Simulation summary

HSE06+D3 run on Sb2TeS5 [Cmcm] finished: computed smallest direct gap = 0.74 eV, mass density = 3.88 g/cc, E_hull (compound itself excluded from the hull) = 161 meV/atom
r2SCAN+rVV10 run on Ga2PSe [P6_3/mmc] finished: mass density = 4.62 g/cc, cohesive energy per atom = 3.64 eV/atom
Boltzmann equation in the hybrid HSE06 run on Be2SiO4 (beryllium silicate) [I-42d], temperature: 300 finished: mean phonon thermal conductivity at 300 K from Boltzmann transport with the HSE06 hybrid functional = 84.77 W/m·K, phonon thermal conductivity κph at 300 K in the direction of poorest heat conduction, calculated with HSE06 = 83.6 W/m·K, HSE06 Boltzmann-transport lattice thermal conductivity anisotropy (highest/lowest direction) at 300 K = 1.02, phonon ⟨Γ/ω⟩ at 300 K (HSE06, BTE) = 0.31 %, coherence (tunnelling) conductivity normalised to total κL at 300 K (HSE06 + BTE) = 0.80 %
r2SCAN+U run on WMoO4 [Cmmm] finished: thermal-conductivity-weighted median phonon mean free path Λ50 at 300 K (Boltzmann transport, r2SCAN with Hubbard U) = 71.3 nm, four-phonon contribution to the total scattering rate of heat-carrying phonons at 300 K (BTE, r2SCAN+U) = 3.3 %, gain in phonon thermal conductivity at 300 K with a single isotope per element (r2SCAN with a Hubbard U) = 3.2 %
Meep, on r2SCAN run on ScPtAs [F-43m] finished: WGP ER (λ = 365 nm) = 32.4 dB, transmittance of the wire-grid polariser at a wavelength of 365 nm = 64 %
HSE06+D3 run on LaF2 (lanthanum difluoride) [P6_3/mmc] finished: maximum on-site magnetic moment = 0.19 Bohr magnetons, magnetization = 0.00 T, FM stabilisation energy against the most favourable competing order = -24 meV per magnetic atom
r2SCAN+U run on BaCu14O8 [Pban] finished: four-phonon contribution to the total scattering rate of heat-carrying phonons at 300 K (BTE, r2SCAN+U) = 19.7 %
r²SCAN run on La2YGa3O9 [P3c1] finished: mass density = 6.90 g/cc, E_hull (compound itself excluded from the hull) = 43 meV/atom, cohesive energy per atom = 6.02 eV/atom
r²SCAN run on Zr3B2N2 [R3m] finished: mass density = 6.70 g/cc, cohesive energy per atom = 7.05 eV/atom, electronic DOS g(EF) = 0.194 per eV per atom
HSE run on Sr5Ge2N6 [C2/c] finished: enthalpy of formation = -0.62 eV/atom
r²SCAN run on HfNb [Pm-3m] finished: shear modulus G = 28 GPa, Young's modulus (Y) = 77 GPa
r2SCAN+rVV10 run on InSnBi [I4_1md] finished: incompressibility = 52 GPa
r²SCAN run on CsBa2Pd2Si15 [I-4m2] finished: incompressibility = 75 GPa
Boltzmann equation in PET-OMat, on a structure that the potential relaxed and DFT didn't run on Cs2Ni2(SeO4)3 [P2_13], temperature: 300 (remark: without scattering by spins) finished: κ_lat along the b axis at 300 K from the phonon Boltzmann equation with a machine-learned potential = 0.77 W/m·K, lattice contribution to the c-axis thermal conductivity at 300 K from Boltzmann transport theory with a machine learning potential (MLP) = 0.77 W/m·K
r²SCAN run on In3Sn3Sb2 [P-4m2] finished: net magnetization = 0.00 μB per atom
DD-r2SCANH with spin-orbit coupling run on NaAsP2S6 [P1] finished: excess of the smallest direct bandgap over the fundamental bandgap at the DD-r2SCANH level = 0.50 eV
AMSET without the carriers' screening of phonons (r2SCAN's bands fitted to HSE06's, with spin-orbit coupling) run on Ag2MgGeTe4 [Pmn2_1], temperature: 900, bands: hse06, carriers: holes, doping: 19 finished: thermoelectric power from AMSET for 10¹⁹ holes/cm³ at 900 K = 385 uV/K
r²SCAN run on MgInAlO4 [P2/m], (001) surface finished: ionization energy = 6.95 eV
HSE run on ScAlO3 (scandium aluminate) [R3c], temperature: 300, grain: 20 finished: κL along the highest-κL direction (BTE, HSE06, 300 K) = 15.45 W/m·K, orientation-averaged phonon thermal conductivity at 300 K excluding phonon-isotope scattering (BTE with the HSE06 hybrid functional) = 15.28 W/m·K, four-phonon scattering rate normalized to the total rate for heat-carrying phonons at 300 K (BTE at the HSE06 level) = 2.4 %, phonon MFP at 50% of cumulative κL at 300 K from the HSE06 Boltzmann transport equation = 57.9 nm, lattice thermal conductivity along the a axis at 300 K from the Boltzmann transport equation with HSE06 = 15.45 W/m·K, lattice contribution to the thermal conductivity along b at 300 K (Boltzmann transport, HSE06 hybrid functional) = 15.45 W/m·K
r2SCAN+D4 run on Ti2NTe2 [I4/mmm] finished: mass density = 5.43 g/cc, E_hull (compound itself excluded from the hull) = 191 meV/atom, electronic DOS g(EF) = 0.49 per eV per atom
r²SCAN run on BeSiN2 (beryllium silicon nitride) [Pmc2_1] finished: shear modulus G = 189 GPa, Young's modulus (Y) = 450 GPa
Boltzmann equation in PET-MAD, on a structure that the potential relaxed and DFT didn't run on Li2BeGe [F-43m], temperature: 300 finished: average phonon thermal conductivity at 300 K from Boltzmann transport with an ML potential = 9.04 W/m·K, largest eigenvalue of the κl tensor at 300 K (MLIP + BTE) = 9.04 W/m·K, phonon thermal conductivity κph in the direction where it is lowest, from the Boltzmann equation with an ML potential at 300 K = 9.04 W/m·K, highest-to-lowest directional ratio of lattice thermal conductivity κl at 300 K obtained by solving the BTE with a machine learning potential (MLP) = 1.00, isotopically pure mean κL at 300 K (MLIP, BTE) = 9.59 W/m·K, average phonon linewidth-to-frequency ratio at 300 K from the Boltzmann transport equation with a machine-learned interatomic potential = 1.47 %
r²SCAN run on Cu2ZnSiTeSe3 [Cm] finished: largest eigenvalue of κ_lat (r2SCAN, phonon BTE, T = 300 K) = 5.51 W/m·K
HSE run on Ag2SiTe3 [Cmc21] finished: computed smallest direct gap = 1.36 eV